Simulation summary

compound; system; functional; remark; transition level above valence band of amorphous Si3N4 (+1/0) [eV]
interstitial C near the interface of SiO2 on Si3N4; 1.3 Å into the amorphous SiO2 from interface 2, bonded to 1 N + 1 O + 1 Si at charge +2, bonded to 1 O + 2 Si at charge -2; HISS; "one site in one model; one charge is only metastable; the defect moves or rebonds away from this site; its depth differs with its charge; the same calculation in HSE06 missed its lab check"; -0.17